First-principles data

* bare RuAl(110), surface Ru atom (bonded to H, 6 Al and 4 Ru, and to C of the adsorbate; level with the adsorbate-free surface's top heavy atom) beside reacted SiMe3(NHSiMe3) (split into C5H16NSi2 (on Ru) and CH3 (on Ru)), coverage 1.00 per nm²: RPBE ΔSCF on r2SCAN+rVV10 geometries (remark: its lab check passed, but had no case like this; other products may be lower) ΔEB(Ru 3d5/2) relative to the substrate line 0.13 eV
* non-crystalline InGaZnO4 with 6.9 surface OH groups per square nanometer, reaction C4H9S* → C4H8 + S* + H* at a full inhibitor layer of butanethiol (bound by BuSH + OH* → C4H9S* + H2O; 5.2 per nm²), slab cell with a surface area of 1.16 nm²: transition-state theory on rev-vdW-DF2//r2SCAN+rVV10 (remark: r2SCAN+rVV10 missed its lab check on layers' densities and losses; one patch of a glass that a learned potential made; other bonds change too; the loss may only thin the layer; the slab has a lower form; with estimated vibrations) log10(r_net / s⁻¹) per site at 150 °C, competing reactions neglected -7.9, log10(r_net / s⁻¹) per site at 250 °C, competing reactions neglected -3.9, log10(r_net / s⁻¹) per site at 350 °C, competing reactions neglected -1.2, log10(r_net / s⁻¹) per site at 450 °C, competing reactions neglected 0.8
* perovskite BaZrO3 with 2 Ca for Ba in 8 formula units, one quasi-random cell, stress-free, space group Pmm2, pseudocubic axes a ≤ b ≤ c, single domain at 0 K and fixed strain: DFT-PBEsol (remark: the same calculation in r2SCAN+rVV10 missed its lab check; the perovskite cell's tilts and polarity may come from its cation order; the cell is polar, so this may be a frozen ferroelectric's response) mean zero-frequency dielectric permittivity ε(0) 52.5, static dielectric tensor component εaa 60.4, total (electronic + ionic) dielectric constant along b 49.7, zero-frequency relative permittivity for E ∥ c 47.2
* fourth intermediate in the aqueous cleavage of the Si-O bond of Si(OSi(OH)3)F2-OSi(OH)3 (a cluster model of SiO2) by F⁻, 3 further explicit waters, etchant at 1 mol/L, associative path; at this point: adduct: ωB97M-V/SMD//B3LYP-D4 Wiberg bond order between the central Si and the leaving O 0.56, net atomic charge of the silicon centre from intrinsic atomic orbitals 1.94 e, q_IAO(leaving O) -1.04 e